Simulation summary

interstitial H near the Al2O3/In-terminated InP(001) interface, 1.7 Å into the InP from interface 2, the lower cation-terminated (001) face of InP against Al2O3, bonded to 1 P at charge +1, bonded to 1 P at charge -1 by TASK (remark: one site in one model; its depth differs with its charge; the same calculation in HSE06 missed its lab check) -> (+1/-1) charge transition level above the VBM of InP 1.31 eV